First-principles data

1. MgBaP2 (Pnma): r2SCAN+rVV10 magnetic moment 0.00 μB/atom